Simulation summary

rev-vdW-DF2 predicts that Rh(PF₃)₄ adsorbed on RhAl(110) exposing both Al and Rh atoms has a net Bader charge of the adsorbate of -0.89 e, a ΔΦ upon adsorption (1 adsorbate per 1.77 nm²) of 0.36 eV and a top harmonic vibrational frequency of the adsorbed species of 855 cm^-1.
rev-vdW-DF2 gives HCO adsorbed on Ir(111) precovered with 11.6 F per nm² (1.03 nm² cell) a net Bader charge of the adsorbate of -0.02 e, a change in surface work function after adsorption of -0.37 eV and a top harmonic vibrational frequency of the adsorbed species of 2937 cm^-1.
rev-vdW-DF2 predicts that CH2 adsorbed on Si-terminated C49-TiSi2(021) (axes a < c < b) has a net Bader charge of the adsorbate of -1.07 e, a ΔΦ upon adsorption (1 adsorbate per 1.36 nm²) of -0.06 eV and a top harmonic vibrational frequency of the adsorbed species of 3053 cm^-1.
rev-vdW-DF2 predicts that Rh(CO)₃ on O-precovered Rh(111) (4.0 O/nm²) (supercell area of 1.01 nm²) (remark: the layer rearranges into a higher form than its reference, and a lower one may exist; the search may have missed a lower arrangement of the layer) has a net Bader charge of the adsorbate of -0.39 e, a change in surface work function after adsorption of 0.12 eV and a top harmonic vibrational frequency of the adsorbed species of 1840 cm^-1.